Computed values

r²SCAN gives Sc6RhTe2 [P-62m] a formation enthalpy of -0.87 eV per atom. r²SCAN predicts that AlIr$_{3}$Fe$_{8}$ [Imm2, No. 44] has a formation enthalpy of -0.25 eV per atom. r²SCAN+rVV10 predicts that niobium tin carbide MAX phase has a formation enthalpy of -0.52 eV per atom. r²SCAN gives Ho2NiSn6 [Cmmm, orthorhombic] a formation enthalpy of -0.47 eV per atom. r²SCAN predicts that MnTcAs [Pnma, No. 62] has a formation enthalpy of -0.24 eV per atom. rev-vdW-DF2 predicts that Rb$_{2}$N$_{3}$I [P4/mbm, No. 127] has a formation enthalpy of -0.66 eV per atom. r²SCAN predicts that Cs2ZnS2 [Ibam, orthorhombic] has a formation enthalpy of -1.26 eV per atom. r²SCAN+U predicts that Li3Fe3SbO8 [C2/m] has a formation enthalpy of -1.82 eV per atom.